With r2SCAN+rVV10, we obtain for Lu2CI2 (space group R-3m) a formation energy per atom of -1.17 eV per atom.
Calculations on Ba3Mn9Sb2As6 (space group Imm2, No. 44) with r2SCAN+rVV10 yield a formation energy per atom of -0.77 eV per atom.